DFT results

PBEsol+DMFT at 600 K with U = 3.4 eV and J = 0.48 eV, paramagnetic gives La2N3Ru (space group Immm) (u: 3.4, j: 0.48, double counting: following, bands: pbesol, kelvin: 600) an Eg (DMFT, paramagnetic) of 0.0 eV, a DMFT mass enhancement of 1.24, an electronic specific heat coefficient γ per formula unit from dynamical mean-field theory of 13.4 mJ/(mol K²), a largest long-lived local moment of the paramagnet along a single axis from dynamical mean-field theory of 0.38 μB and a largest equal-time local moment along one axis in DMFT of 1.61 μB.

PBEsol+DMFT at 600 K with a fixed double counting, paramagnetic gives Fe3B4 (space group Immm) an Eg (DMFT, paramagnetic) of 0.0 eV, a DMFT mass enhancement of 2.53, an electronic specific heat coefficient γ per formula unit from dynamical mean-field theory of 47.3 mJ/(mol K²), a largest equal-time local moment along one axis in DMFT of 1.87 μB and a largest long-lived local moment of the paramagnet along a single axis from dynamical mean-field theory of 0.87 μB.

PBEsol+DMFT at 600 K with a fixed double counting, paramagnetic gives Cr3GaS6 (space group I4_1/amd) (double counting: fixed, bands: pbesol, kelvin: 600) an Eg (DMFT, paramagnetic) of 1.1 eV, a largest long-lived local moment of the paramagnet along a single axis from dynamical mean-field theory of 3.06 μB and a largest equal-time local moment along one axis in DMFT of 3.29 μB.

r2SCAN+DMFT at 600 K with a fixed double counting, paramagnetic gives GeHfMn (space group P-62m) an Eg (DMFT, paramagnetic) of 0.0 eV, a largest equal-time local moment along one axis in DMFT of 2.46 μB and a DMFT persistent local moment of 1.60 μB.